Calculated properties

compound, symmetry, system, theory, lowest ω_opt(Γ) (< 0 if imaginary) [1/cm]
ZrC, "P63/mmc, hexagonal", pressure: 10 GPa, PET-OMat-S (machine-learned potential), 213.4
Ge3Si, "P-6m2, hexagonal", -, GFN1-xTB (tight binding), 44.30
Ga5P3Sb2, "R3m, rhombohedral", -, PET-OMat-S (machine-learned potential), 35.21
HfSSe, "P3m1, trigonal", -, rVV10, 97.53
Mg2AsI, "P3m1, trigonal", -, PET-OMat-S (machine-learned potential), 49.83
antifluorite K2Se, -, -, vdW-DF-cx, 119.2
RuCuAl2, "P4mm, tetragonal", -, MACE-MPA-0 (machine-learned potential), 59.50
WMoS2Se2, "P3m1, trigonal", -, PBE+D3(BJ), 19.04